formula	symmetry	case	theory	ΔE_sub [eV]
Al3GaN6Sc2	P4mm	Pb_Al (site 3 of 3), 1 out of 12	PET-OMat-S (machine-learned potential)	6.1